{"compound": "orthorhombic KSCN", "method": "r2SCAN meta-GGA", "ε_STH − ε_VBM [eV]": 0.97, "EST(h⁺) [eV]": 0.30}
{"compound": "Y11PtF36", "space_group": "No. 1", "method": "r2SCAN meta-GGA", "net magnetization [Bohr magnetons per atom]": 0.00}
{"compound": "chalcopyrite CaGeN2", "method": "r²SCAN+rVV10", "bulk elastic modulus [GPa]": 129}
{"compound": "Nb3Al2N", "space_group": "No. 213", "system": "(110) facet, slab: large", "method": "RPBE", "Ead of O using RPBE [eV]": -1.955}
{"compound": "MgCdTe2", "space_group": "No. 160", "method": "r2SCAN meta-GGA", "volume [Å³ per atom]": 34.6}
{"compound": "orthorhombic CaHfO3", "method": "r²SCAN's harmonic phonons", "zero-point correction to Eg from r2SCAN phonons, excluding lattice expansion [meV]": -465, "phonon-induced bandgap shift ΔEg at T = 300 K (r2SCAN phonons, no thermal expansion) [meV]": -546}
{"compound": "Sr2FeTaO6", "space_group": "No. 12", "method": "r²SCAN+rVV10", "electron band mass [m_0]": 3.11}
{"compound": "BaTbAgS3", "space_group": "No. 12", "method": "a fit to the RPA's screening (on r²SCAN's bands)", "inverse screening length [Å⁻¹]": 1.28}
{"compound": "Pb4SeBr6", "space_group": "No. 8", "method": "r²SCAN+rVV10", "volume [Å³ per atom]": 30.7}
{"compound": "Zr2AuSb3", "space_group": "No. 115", "method": "r²SCAN+rVV10", "D_calc [g/cc]": 8.05, "E_hull (compound itself excluded from the hull) [meV/atom]": 256, "energy of cohesion [eV/atom]": 4.43, "density of states at the Fermi level [per eV per atom]": 0.35}
{"compound": "KBaPS4", "space_group": "No. 62", "method": "r2SCAN meta-GGA", "E_form [eV/atom]": -1.40}
{"compound": "ZrTa2AlC2", "space_group": "No. 194", "method": "r2SCAN meta-GGA", "elastic shear modulus [GPa]": 149, "E [GPa]": 360}
{"compound": "Sc2AgSe", "space_group": "No. 194", "method": "r2SCAN meta-GGA", "volume [Å³ per atom]": 21.2}
{"compound": "TiMoAs2", "space_group": "No. 26", "method": "r2SCAN meta-GGA", "volume [Å³ per atom]": 16.7}
{"compound": "Nb3SiC", "space_group": "Cmcm", "system": "interstitial H", "method": "r2SCAN meta-GGA", "binding energy of a single interstitial H atom [eV]": 0.04, "V(host + one H atom) − V(host) [Å3]": 1.9, "change in total magnetic moment of the cell on adding one H atom [μB]": 0.00}
{"compound": "AlTi7N8", "space_group": "No. 225", "method": "r²SCAN+rVV10", "net magnetization [Bohr magnetons per atom]": 0.00}